1. monoclinic Cr2GaNaO8 (C2/m, no. 12), +3.6% biaxial strain in the (100) plane, other dimensions held: HSE calculated band gap 3.65 eV